When ScZrP₂ (space group P4/mmm) is calculated with DFT (r2SCAN), the volume is 18.6 Å³/atom.

We ran hybrid DFT (HSE06) on In₂Ga₃PAs₄ (space group Imm2) and found that its energy of formation is -0.41 eV/atom.

When CoNiMn₂ (space group P4/mmm) is calculated with DFT (r2SCAN), the net moment is 2.27 μB/atom.

We ran r²SCAN+rVV10 on YTi2Co2 (space group I4/mmm) and found that its energy of formation is -0.20 eV/atom.

When Ge-site Mn in thortveitite-type Sc₂Ge₂O₇ (1 in 6) is calculated with PBEsol+U, the net spin moment of the cell is 3 μB and the largest spin moment on one atom is 2.857 μB.

When Al-site Ir in CsCl-type FeAl (1 in 16) is calculated with mBEEF (remark: doubtful: the cells may be in different spin or electronic states, so their differences needn't come from the stated change), the density of states within about 0.4 eV of the Fermi level is 0.829 states/eV per atom, the spin polarisation near the Fermi level is -54.77 %, the net spin moment of the cell is 12.58 μB and the largest spin moment on one atom is 1.706 μB.

We ran rSCAN on arsenopyrite-type RhP₂ and found that its energy of formation is -0.70 eV/atom.

We ran SevenNet-0 (machine-learned potential) on a neutral Mo monovacancy in MoCuAl₄ (space group I4/mmm) (24-atom cell, from the pure elements) (remark: doubtful: it relaxed to a cell whose proportions differ from the given one's by over 8%) and found that its defect formation energy is 1.70 eV.

We ran DFT (r2SCAN) on SrNa2SeS (space group C2/m) and found that its hole mass (harmonic mean over directions) is 0.828 m_e and its energy of mixing from SrNa2S2 and SrNa2Se2 in the P-3m1 structure is 6.619 meV/atom.

We ran DFT-PBEsol on the (010) surface of Bi2InS4Cl (space group C2/m) (9.7 Å film) and found that its theoretical smallest direct gap is 1.334 eV.

When Zr substituting for Sr (9-fold site) in Sr5MgZn2 (space group Fmmm) (1 in 20) is calculated with DFT (r2SCAN), the density of states within about 0.4 eV of the Fermi level is 1.040 states/eV per atom.

When Fe₅GaAl₄ (space group P4/mmm) is calculated with DFT (r2SCAN) (remark: doubtful: it relaxed to a cell whose proportions differ from the given one's by over 8%), the volume is 12.7 Å³/atom.